Crystal, Method, Result
Pt/AlP stack on (110) silicon (AlP thickness: 2 atomic layers), GGA-PBEsol, log10 of the midgap density of states 13.90 per eV and cm²; work per unit area to separate the interface into two free surfaces 1.90 J/m2; pinning factor S 0.072
Ti–Si–GaP(110) junction with 2 atomic planes of Si, GGA-PBEsol, log10 of the midgap density of states 13.76 per eV and cm²; work per unit area to separate the interface into two free surfaces 2.89 J/m2
Ca/3-layer MgS/GaP(110) stack, GGA-PBEsol, log10 of the midgap density of states 12.44 per eV and cm²; work per unit area to separate the interface into two free surfaces 1.45 J/m2; pinning factor S 0.37
Ca/ZnS stack on (110) germanium (ZnS thickness: 3 atomic layers), GGA-PBEsol, log10 of the midgap density of states 13.28 per eV and cm²; work per unit area to separate the interface into two free surfaces 1.16 J/m2
Ca/3-layer MgS/GaAs(110) stack, GGA-PBEsol, log10 of the midgap density of states 12.61 per eV and cm²; work per unit area to separate the interface into two free surfaces 1.34 J/m2
Ir/3-layer ZnS/GaP(110) stack, GGA-PBEsol, log10 of the midgap density of states 12.49 per eV and cm²; work per unit area to separate the interface into two free surfaces 1.24 J/m2
Ag/P/2-layer ZnS/Si(110) stack, GGA-PBEsol, log10 of the midgap density of states 13.57 per eV and cm²; work per unit area to separate the interface into two free surfaces 1.10 J/m2
La/3-plane ZnS/GaP(110) with H at the La/ZnS interface, GGA-PBEsol, log10 of the midgap density of states 12.85 per eV and cm²; work per unit area to separate the interface into two free surfaces 1.32 J/m2